Simulation summary

Compound  Symmetry  Case  Theory  Formation energy from the elements [eV/atom]  lab value
rhombohedral Li2ZnMnF6  #148  -  r2SCAN+U  -2.92  -
monoclinic K2PbS3  #9  non-spin-polarized  r2SCAN+rVV10  -0.86  -
tetragonal Na2HgGeSe4  #82  -  r2SCAN+rVV10  -0.69  -
trigonal NaLaEuF6  #143  -  r2SCAN meta-GGA  -4.04  -
orthorhombic Rb2TcOF4  #36  -  r2SCAN meta-GGA  -2.53  -
monoclinic RbAg2NbS4  #5  -  r2SCAN+rVV10  -0.81  -
trigonal HgCd4  #164  -  r2SCAN meta-GGA  0.02  -
Pb2InI5  I4/mcm  -  r2SCAN+rVV10  -0.66  -
KVN2  I-42d  -  r2SCAN meta-GGA  -0.95  -
orthorhombic NiBe2  #62  -  r2SCAN meta-GGA  -0.35  -
orthorhombic AgBiSeBr2  #36  -  HSE06+D3  -0.53  -
orthorhombic Cs3LiPb4  #59  -  r2SCAN meta-GGA  -0.39  -
triclinic lithium titanium silicate  #2  -  r2SCAN meta-GGA  -2.89  -
cubic barium sulfate  -  -  HSE06 hybrid DFT  -2.21  BaSO4 (Pnma): formation enthalpy = -1473.2 kJ/mol (298 K)
rhombohedral TlLu2Cl7  #146  -  HSE06 hybrid DFT  -2.13  -
LuSc2Ni3Pb3  Amm2  -  r2SCAN meta-GGA  -0.42  -
TiCl2  P-3m1  -  r2SCAN+U  -1.87  formation enthalpy = -517 kJ/mol, or -1.79 eV/atom (trigonal)
Ti3CoBe2Al3  P-62m  -  r2SCAN meta-GGA  -0.41  -
tetragonal RbAg2BaTe4  #107  -  r2SCAN meta-GGA  -0.87  -
orthorhombic BiSn2S2Br3  #63  -  r2SCAN+rVV10  -0.64  -
triclinic SnGe4Te5  #1  -  r2SCAN+rVV10  -0.08  -
tetragonal BaMnZnP2  #129  -  r2SCAN meta-GGA  -0.93  -
rhombohedral Cs4CaSb2  #166  -  GGA-PBE  -0.41  -
trigonal CaSn2Cl6  #143  -  optB86b-vdW  -1.67  -